First-principles data

PET-OMAD-S (machine-learned potential) predicts that monoclinic Cd6S2Se3Te (C2) has an energy of formation of -0.5 eV/atom.